Calculated properties

monoclinic CdMg$_{2}$Se$_{3}$ (space group Cc) / N12-SX / computed band gap E$_{g}$ 3.00 eV
hexagonal HfN (hafnium nitride) (space group P6$_{3}$/mmc), neutral hafnium vacancy (VHf), 36-atom supercell, N-rich conditions / PET-MAD-S 1.6 (machine-learned potential) / energy of formation -0.44 eV
(010) monoclinic GaIn$_{4}$As$_{4}$Sb surface (space group Cm), slab thickness = 8.6 Å / r2SCAN / ionization potential (IP) 5.07 eV
BaMg2S3 (space group Immm), (010) surface, 5.2 Å film / HSE06 / computed band gap E$_{g}$ 3.91 eV
Zn8N4H3F (space group C222) / r²SCANh / computed band gap E$_{g}$ 1.98 eV
MgPb2Se3 (space group P-3m1), I substituting for Se (next to 6 Pb), 1 in 12 / PBEsol (remark: doubtful) / substitution energy 0.74 eV
orthorhombic CoGeTe (space group Pbca), neutral germanium vacancy (VGe), calculated in a cell of 24 atoms / PBEsol+SOC (remark: doubtful: the moment doesn't fit the electron count, so bands are partly filled on this k-mesh) / net magnetic moment of the simulation cell (spin only) 1.693 μ_B / largest local magnetic moment (spin contribution) 0.743 μ_B / highest atom-resolved orbital moment m$_{L}$ in absolute value 0.057 μ_B
monoclinic SnCuSbSe$_{3}$ (space group P2$_{1}$/m) / PBEsol / average volume per atom 23.8 Å³/atom
rhombohedral ZrSe$_{2}$ (zirconium diselenide) (space group R$\bar{3}$m) / r²SCAN+D3(BJ) / average volume per atom 26.2 Å³/atom
rhombohedral Ge$_{4}$S$_{2}$SeTe (space group R3m) / PBEsol (remark: without LO-TO splitting) / highest phonon wavenumber at q = 0 (without LO–TO splitting) 248 cm⁻¹
monoclinic PtHfS$_{3}$Se (space group Pm), nanosheet, 2L / HSE06+D3 (remark: doubtful) / conduction band minimum below the vacuum level 5.24 eV
BaGa3 (space group P63/mmc), (10-11) surface, 14.5 Å film / WC (remark: doubtful: it includes the strain energy of another functional's geometry) / surface energy 0.65 J/m2
monoclinic Al$_{2}$Co$_{3}$Rh$_{3}$ (space group Pm) / PBEsol / density of states within about 0.4 eV of the Fermi energy 0.865 states/eV per atom / spin polarisation in the vicinity of the Fermi level -40.23 % / largest local magnetic moment (spin contribution) 1.851 μ_B
Mg2Sc3Hf (space group P4/mmm) / PET-MAD-S 1.6 (machine-learned potential) / elastic tensor component C$_{44}$ 47.42 GPa / ν$_{VRH}$ 0.298 / isotropic aggregate V$_{P}$ 4.512 km s⁻¹ / aggregate shear-wave velocity V$_{S}$ 2.421 km s⁻¹ / θ$_{D}$ from elastic constants 280.5 K
CdZn2S2Se (space group R3m), neutral Zn vacancy (next to 3 S and 1 Se), 24-atom cell, from the pure elements / r²SCAN+D4 / energy of formation 3.89 eV
tetragonal La$_{2}$MgSiO$_{6}$ (space group I4/m) / LDA / average volume per atom 10.6 Å³/atom